{"compound": "MoCl4_ads + H_ads → MoCl3_ads + HCl_ads on the Si-terminated tetragonal MoSi2(112) surface pre-covered by 7.3 hydrogen atoms per square nanometre", "system": "A = 1.24 nm²", "method": "r2SCAN+rVV10//rev-vdW-DF2", "remark": "the same calculation in rev-vdW-DF2 missed its lab check on clean surfaces' barriers; the barrier may be too high, as the path starts above the reactants' lowest state; the surface itself rearranges; the layer rearranges into a higher form than its reference, and a lower one may exist; the barrier may be too low, as DFT didn't follow the whole path; only an estimate, as no saddle converged", "activation energy E_a (reference: reactants adsorbed separately) [eV]": 1.87, "transition-state destabilisation relative to the clean surface, both energies referenced to the gas (positive = less stable) [eV]": 1.13}
{"compound": "interstitial H near the interface of pseudomorphic In0.5Ga0.5As on InP(001)", "system": "3.4 Å into the InP from interface 1, bonded to 1 P at charge +1, bonded to 1 In at charge -1", "method": "TASK", "remark": "one site in one model; one charge is only metastable; its depth differs with its charge; the same calculation in HSE06 missed its lab check", "thermodynamic charge-state transition energy (+1/0) from the valence band top of In0.5Ga0.5As [eV]": 1.11}